Crystal	System	Functional	Remark	Result
free-standing (110) slab of polar orthorhombic (Pca21) HfO2 with 5 cation layers	polar axis c, bare	one-shot HSE06 on r2SCAN+rVV10 orbitals and geometries	this method missed its lab check; the k-mesh can miss a band edge	IE from the bulk valence band edge (higher-E_vac face) 7.10 eV; bulk-referenced IP of the surface with the lower vacuum energy 7.00 eV
perovskite NaTaO3	(001) film at +3% biaxial strain, space group Cc, pseudocubic axes a ≤ b	DFT-LDA	not checked against measurements; the cell is polar, so this may be a frozen ferroelectric's response; the soft mode is very sensitive to the pseudopotentials	ionic contribution to the polarization based on formal charges 22.5 μC/cm²